[DLPNO-CCSD(T)/CBS//B3LYP-D4 plus ωB97M-V/SMD solvation with no outer waters] reaction [WO4]²⁻ + C3H6O3 ⇌ [WO3(C3H4O3)]²⁻ + H2O in aqueous solution, ligand, in any protonation state: L-lactate (remark: not checked against measurements, and ωB97M-V/SMD's mean absolute error on binding constants is 9.3 log units): log10 equilibrium constant (25 °C) = 7.6